First-principles data

crystal	system	functional	work function Φ [eV]
MoPd3Pt3	film, in (0001) orientation,, about 9 Å thick, orientation given in the ordered crystal's axes, with nickel in place of the outermost palladium	PBEsol	5.28